| compound | space group | system | functional | remark | result |
|---|---|---|---|---|---|
| Sr2Rh3Sn | R-3m | neutral Sn on the Rh site, supercell size: 24 atoms, reference: pure elements | r²SCAN | - | E_form 0.06 eV |
| Y3SeS2 | P-3m1 | neutral Y vacancy (next to 3 S and 3 Se), 24-atom cell | r²SCAN | - | near-Fermi-level density of states (DOS, window half-width ≈ 0.4 eV) 0.377 states/eV per atom |
| (10-10) Ti5Ta surface | P-62m | 13.0 Å slab | r²SCAN | - | workfunction 3.21 eV |
| Ti2Ta2Ru3Cu | R3m | Ni-for-Cu substitution, on 1 of 4 sublattice sites | HSE06 | - | ΔE_sub -0.65 eV |
| CaMg2La | Fm-3m | neutral Mg on the Ca site, supercell size: 32 atoms, reference: pure elements | HSE06 | doubtful: it includes the strain energy of another functional's geometry | E_form 0.14 eV |
| ordered AgGaS1.5Te0.5 | C2 | Pb-for-Ga substitution, on 1 of 8 sublattice sites | r²SCAN+rVV10 | - | net magnetic moment of the simulation cell (spin only) 1 μB; maximum site-projected spin moment 0.155 μB |
| SrZnAsF | - | slab cut parallel to the (100) plane, t ≈ 8 Å, outermost As atoms replaced with P | HSEsol | - | VBM depth below vacuum 4.02 eV |
| (11-20) HfZr2S6 surface | P-3m1 | 7.0 Å slab | MACE-MPA-0 (machine-learned potential) | - | surface energy γ 0.36 J m-2 |
| Pd7AuIn4 | Cm | closely spaced dopants | GGA-PBEsol | - | near-Fermi-level density of states (DOS, window half-width ≈ 0.4 eV) 0.354 states/eV per atom; defect–defect interaction energy (negative if attractive) 0.114 eV |
| K2CuNiF6 | I4/mmm | - | GGA-PBEsol | - | a 5.613 Å; c-axis lattice parameter 8.066 Å |
| (110) TiMnFeCo surface | F-43m | 6.1 Å slab | vdW-DF-C09 | doubtful | magnetization M 1.35 μ_B/atom |
| ordered Cd0.8Zn0.2Se0.2Te0.8 | Cm | - | Stillinger-Weber (force field) | - | frequency of the lowest Γ-point optical mode (negative values denote imaginary frequencies) 57.18 cm⁻¹ |
| (001) ordered K0.5Li0.5CuBr2 surface | I222 | 4.2 Å slab | PBEsol+D3(BJ) | - | theoretical bandgap 2.75 eV |
| Ti2WAl | Fm-3m | neutral W vacancy, 32-atom simulation cell | TM | doubtful: the average over energy may be far from the value at the Fermi level itself, and can even change the other way | near-Fermi-level density of states (DOS, window half-width ≈ 0.4 eV) 0.708 states/eV per atom |
| (100) MgAg2GeTe4 surface | I-42m | 6.3 Å slab | GGA-PBEsol | - | VBM depth below vacuum 5.37 eV |
| (100) Mg2Ir2Al surface | Immm | 5.8 Å slab | GGA-PBEsol | - | surface energy γ 1.98 J m-2 |